Pt2Ni3 [I4/mmm], same cell size and shape as Pt2Ag3 by GGA-PBEsol => avg. NN distance rNN 2.629 angstrom, avg. NN distance at the Ni site (12 neighbors) 2.920 angstrom
ordered In0.5Ga0.5As [P-4m2], same cell size and shape as InGaSb2 by r2SCAN meta-GGA => avg. NN distance rNN 2.720 angstrom, avg. NN distance at the As site (4 neighbors) 2.751 angstrom
Co4Pt5Cu [P4/mmm], (001) plane strained biaxially by +3%, remaining dimensions unchanged by GGA-PBEsol => avg. NN distance rNN 2.648 angstrom, shortest Pt–neighbor distance in the first coordination shell 2.620 angstrom, longest Pt–neighbour distance in the first coordination sphere 2.753 angstrom
Cs3NbO8 [I-42m], on the lattice of Rb3NbO8 by HSE06 hybrid DFT => avg. NN distance rNN 1.855 angstrom, average distance from the Cs site to the atoms in its nearest-neighbour shell 3.097 angstrom
ordered Hg0.5Cd0.5Se0.5Te0.5 [Pmn21], same cell size and shape as HgZnSeTe by r2SCAN meta-GGA => avg. NN distance rNN 2.625 angstrom, avg. NN distance at the Cd site (4 neighbors) 2.661 angstrom
SrPtGe3 [I4mm], -4.5% biaxial strain in the (001) plane, other dimensions held by r2SCAN meta-GGA => avg. NN distance rNN 2.587 angstrom, shortest Ge–neighbor distance in the first coordination shell 2.413 angstrom, longest Ge–neighbour distance in the first coordination sphere 2.609 angstrom
MgPd4O8 [R-3m], sheared by +3.6% between the [11-20] and [1-100] axes by r2SCAN meta-GGA => avg. NN distance rNN 1.994 angstrom, shortest Mg–neighbor distance in the first coordination shell 1.923 angstrom, longest Mg–neighbour distance in the first coordination sphere 2.257 angstrom
Li2GeCl4 [I4/mmm], on the lattice of Li2GeBr4 by r2SCAN+rVV10 => avg. NN distance rNN 2.437 angstrom, avg. NN distance at the Cl site (2 neighbors) 2.571 angstrom
CeRu2As2 [I4/mmm], same cell size and shape as CeRu2P2 by GGA-PBEsol => avg. NN distance rNN 2.503 angstrom, avg. NN distance at the As site (5 neighbors) 2.360 angstrom
CaCu4As2 [R-3m], sheared by +3.6% between the [11-20] and [1-100] axes by r2SCAN meta-GGA => avg. NN distance rNN 2.500 angstrom, shortest As–neighbor distance in the first coordination shell 2.418 angstrom, longest As–neighbour distance in the first coordination sphere 2.464 angstrom
Co4Ga3Pb [P4/mmm], same cell size and shape as Co4Ga3Ge by GGA-PBEsol => avg. NN distance rNN 2.431 angstrom, avg. NN distance at the Pb site (8 neighbors) 2.679 angstrom
Ti2AlC [R3m], same cell size and shape as Ti2GaC by r2SCAN meta-GGA => avg. NN distance rNN 2.283 angstrom, avg. NN distance at the Al site (13 neighbors) 2.986 angstrom
Au2Ag3NiIn2 [Amm2], same cell size and shape as Au2Cu3NiIn2 by r2SCAN meta-GGA => avg. NN distance rNN 2.730 angstrom, avg. NN distance at the Ag site (12 neighbors) 2.787 angstrom
Ni2Se3 [Cmcm], same cell size and shape as Pd2Se3 by r2SCAN+rVV10 => avg. NN distance rNN 2.335 angstrom, avg. NN distance at the Ni site (4 neighbors) 2.372 angstrom
Pd5AuAgIn5 [Cm], same cell size and shape as Ni5AuAgIn5 by GGA-PBEsol => avg. NN distance rNN 2.619 angstrom, avg. NN distance at the Pd site (10 neighbors) 2.644 angstrom
WNi4 [I4/m], +2.4% [110] uniaxial strain, lateral dimensions fixed by r2SCAN meta-GGA => avg. NN distance rNN 2.519 angstrom, shortest Ni–neighbor distance in the first coordination shell 2.518 angstrom, longest Ni–neighbour distance in the first coordination sphere 2.603 angstrom